Calculated properties

r2SCAN run on amorphous InGaZnO4, In atom (with a share of the trapped electrons; neighbours O at 2.11, 2.27, 2.32, 2.40 and 2.44 Å; nearest metal Ga at 2.65 Å; 2.29 Å from the defect) at an O vacancy holding one H (charge -1; as H on metal; the missing O was bonded to 3 In and 1 Ga; nearest metals Ga at 2.0 Å, Ga at 2.2 Å, In at 2.3 Å, In at 2.3 Å and In at 2.9 Å) (remark: such values missed their lab check, which had only other elements; a learned potential made the glass; metals trap two of the electrons, and in HSE06 such forms are almost never as stable as charge +1; includes a lasting rearrangement of the glass) finished: quadrupole coupling C_Q of ¹¹⁵In = -360 MHz, field-gradient asymmetry η = 0.15